{"compound": "amorphous oxide with a metal composition of In:Ga:Zn = 5:1:6", "system": "In atom (bonded to 6 O at 2.12 to 2.41 Å), defect-free, quenched sample 4", "method": "HSE06 on r2SCAN geometries", "remark": "such values missed their lab check, which had only other elements; a learned potential made the glass", "quadrupole coupling C_Q of ¹¹⁵In [MHz]": -138}
{"compound": "amorphous InGaZnO4", "system": "In atom (bonded to 6 O; 2.70 Å from the defect) at interstitial H (charge -1; as a hydroxyl; nearest metals Ga at 2.4 Å, Zn at 2.7 Å, In at 2.7 Å, Ga at 2.9 Å and Ga at 3.0 Å)", "method": "HSE06 on r2SCAN geometries", "remark": "such values missed their lab check, which had only other elements; a learned potential made the glass; metals trap two of the electrons, and in HSE06 such forms are almost never as stable as charge +1; includes a lasting rearrangement of the glass; the sign means little, as η is near 1", "quadrupole coupling C_Q of ¹¹⁵In [MHz]": -135}